Calculated properties

NaSrSiTe3 in C2/m by r2SCAN → elastic shear modulus 11 GPa, Young modulus 28 GPa
Li2 N9 Sc3 Zr5 in P2/m by r2SCAN → V/N 11.3 Å³/atom
In1 Na5 O4 in Pmmn by the study of doping limits (r²SCAN, against HSE06's band edges) → p-type Fermi level limit above Ev 1.73 eV, n-type doping limit below the CBM -0.97 eV
Ga2 Ir1 Ni6 Zn3 in Pmmm by r2SCAN → net spin moment 0.00 Bohr magnetons per atom